DFT results

| Crystal | Symmetry | System | Theory | Remark | Result |
|---|---|---|---|---|---|
| tetragonal Zn3NiZr4 | P4/mmm, #123 | (110) face, film thickness 11.5 Å | HISS | - | theoretical bandgap energy 0.00 eV |
| tetragonal Rh4Ir5 | I4/mmm, #139 | (001) face, film thickness 7.6 Å | r2SCAN+SOC | - | DOS near E_F (about ±0.2 eV) 1.461 states/eV per atom |
| cubic BiZnCu | F-43m, #216 | neutral vacancy on the Cu sublattice (VCu), supercell of 24 atoms | DFT (r2SCAN) | - | mean outward displacement of first-shell atoms from the defect site -0.037 Å; maximum host-atom displacement 0.289 Å |
| rhombohedral Ti5ZrHf2N8 | R3m, #160 | C-for-N substitution (CN) (site 2 of 8), 4.17% C-doped | DFT (r2SCAN) | - | a-axis lattice constant 3.086 Å; c-axis lattice parameter 60.41 Å; mean distance between the dopant and its 6 nearest neighbours 2.122 Å; atomic volume change ΔΩ/Ω_0 0.258 % |
| Zr3TiVGe3 | P-31m | As substituting for Ge, 1 in 12 | MS-PBEl | - | DOS near E_F (about ±0.4 eV) 0.559 states/eV per atom |
| monoclinic Pt4NbHf3Ge4 | Pm, #6 | - | DFT (PBEsol) | - | enthalpy of formation -0.87 eV atom⁻¹ |
| monoclinic Ru2BaO8 | C2/m, #12 | - | DFT (r2SCAN) | - | enthalpy of formation -1.27 eV atom⁻¹ |
| NaAuC2 | P4/mmm | (110) surface, 7.9 Å film | hybrid DFT (HSE06) | - | conduction band minimum below the vacuum level 3.58 eV |
| monoclinic WSnO5 | C2, #5 | Al-for-Sn substitution (AlSn), 1/4 substitution | DFT (PBEsol) | - | total spin magnetic moment of the cell 1 μ_B; maximum local spin moment 0.361 μ_B |
| hexagonal AlInCr4C2 | P-6m2, #187 | neutral Cr on the In site (CrIn), supercell of 32 atoms | DFT (PBEsol) | doubtful | DOS near E_F (about ±0.4 eV) 0.858 states/eV per atom; total spin magnetic moment of the cell 0.058 μ_B; maximum local spin moment 2.754 μ_B; spin polarization around the Fermi energy -3.55 % |
| In2CuNi2 | - | film with its surfaces parallel to the (11-20) planes, about 8 Å thick, orientation given in the ordered crystal's axes, with aluminum in place of the outermost indium | DFT (PBEsol) | - | E_vac − E_F 4.53 eV |
| orthorhombic ordered Ba0.5Sr0.5Al | Cmcm, #63 | (110) face, film thickness 13.1 Å | DFT (r2SCAN) | - | avg. NN distance r_NN 3.027 Å; separation of the film's two opposite outermost atomic planes 12.51 Å; min. internuclear distance 2.541 Å |